Compound, Symmetry, Case, Functional, Remark, Result
Ti2ScLiO6, R3, "neutral Li vacancy, 40-atom supercell", r2SCAN+D3(BJ), -, net spin moment of the cell 1 μB; largest spin moment on one atom 0.150 μB
ordered Rb0.5K1.5NaAs, P3m1, "neutral Na vacancy (site 2 of 2), 32-atom supercell", GGA-PBEsol, -, net spin moment of the cell 1 μB; largest spin moment on one atom 0.118 μB
SiGe, P-6m2, "As substituting for Ge (site 1 of 3), 1 in 24", r²SCAN, "doubtful: the moment doesn't fit the electron count, so bands are partly filled on this k-mesh", net spin moment of the cell 0.561 μB; largest spin moment on one atom 0.022 μB
MnZnAsO, P4mm, "neutral native As interstitial, 32-atom supercell", HSE12s, -, net spin moment of the cell 2.349 μB; largest spin moment on one atom 4.312 μB
BiScBa2O6, R-3, "neutral Li interstitial, 30-atom supercell", GGA-PBEsol, "doubtful: the moment doesn't fit the electron count, so bands are partly filled on this k-mesh", net spin moment of the cell 0.634 μB; largest spin moment on one atom 0.102 μB
B20 CoSi, P213, "Ag-on-Si substitution, 6.25% Ag-doped", r²SCAN, "doubtful: the moment doesn't fit the electron count, so bands are partly filled on this k-mesh", net spin moment of the cell 4.555 μB; largest spin moment on one atom 0.614 μB
AgKF4, I4/mcm, "Hg-on-Ag substitution, site fraction 1/4", LDA, -, net spin moment of the cell 1 μB; largest spin moment on one atom 0.329 μB
ScAgCuIn, F-43m, "Co substituting for Cu, 1 in 8", r²SCAN, doubtful, net spin moment of the cell 1.515 μB
ilmenite-type NbLiO3, R-3, "K-on-Nb substitution, site fraction 1/8", WC, -, net spin moment of the cell 2 μB; largest spin moment on one atom 0.388 μB
ordered CuIn0.5Al0.5O2, C2/m, "neutral In vacancy, 32-atom supercell", LDA, -, net spin moment of the cell 3.005 μB; largest spin moment on one atom 0.284 μB
TlSe-type In0.5Ga0.5Te, I4/mcm, "Nb-on-Ga substitution, site fraction 1/8", GGA-PBEsol, "doubtful: the moment doesn't fit the electron count, so bands are partly filled on this k-mesh", net spin moment of the cell 1.055 μB; largest spin moment on one atom 0.630 μB
Sn4ZrS7Se3, P3m1, "P-on-Se substitution (site 1 of 3), site fraction 1/9", MS0, "doubtful: the moment doesn't fit the electron count, so bands are partly filled on this k-mesh", net spin moment of the cell 0.756 μB; largest spin moment on one atom 0.141 μB
Ca2KO6I, R3, "neutral Ca vacancy (site 1 of 2), 40-atom supercell", GGA-PBEsol, -, net spin moment of the cell 2 μB; largest spin moment on one atom 0.293 μB
TiSi3C4, Amm2, "neutral Si vacancy (site 1 of 2), 64-atom supercell", r²SCAN, -, net spin moment of the cell 0.000 μB; largest spin moment on one atom 0.229 μB
ordered In0.25Ga0.25Al0.5P, P-4m2, "neutral In vacancy, 32-atom supercell", GGA-PBEsol, "doubtful: the moment doesn't fit the electron count, so bands are partly filled on this k-mesh", net spin moment of the cell 0.588 μB; largest spin moment on one atom 0.088 μB
SiN2, Pa-3, "Cd-on-Si substitution, 6.25% Cd-doped", GGA-PBEsol, -, net spin moment of the cell 1.938 μB; largest spin moment on one atom 0.235 μB
Mn5Si3, P63/mcm, "Co-on-Mn substitution (15-fold site), site fraction 1/20", HSE, "doubtful: the cells may be in different spin or electronic states, so their differences needn't come from the stated change", net spin moment of the cell 64.42 μB
pyrochlore Sn2La2O7, -, "Sr-on-La substitution, site fraction 1/8", r²SCAN, "doubtful: the moment doesn't fit the electron count, so bands are partly filled on this k-mesh", net spin moment of the cell 0.688 μB; largest spin moment on one atom 0.077 μB
BaNiO3, P63mc, "Sc substituting for Ba, 1 in 6", vdW-DF-cx, -, net spin moment of the cell 1 μB; largest spin moment on one atom 0.216 μB
BiCuSeTe, -, "neutral Se-on-Cu antisite in a sheet, 32-atom supercell", r²SCAN, "doubtful: the moment doesn't fit the electron count, so bands are partly filled on this k-mesh", net spin moment of the cell 0.778 μB; largest spin moment on one atom 0.100 μB
Al3In2ScN6, Cm, "Cd-on-Al substitution (site 2 of 3), site fraction 1/9", r²SCAN, -, net spin moment of the cell 0.999 μB; largest spin moment on one atom 0.228 μB
Ge3N4, P31c, "Be substituting for Ge (site 2 of 2), 1 in 12", GGA-PBEsol, "doubtful: the moment doesn't fit the electron count, so bands are partly filled on this k-mesh", net spin moment of the cell 1.5 μB; largest spin moment on one atom 0.253 μB
HgB2SnO6, R-3, "neutral B vacancy, 40-atom supercell", r²SCAN, -, net spin moment of the cell 3 μB; largest spin moment on one atom 0.836 μB
tetradymite-type Sb2SeTe2, -, "Mo-on-Sb substitution, site fraction 1/14", rVV10, -, net spin moment of the cell 2.985 μB; largest spin moment on one atom 2.105 μB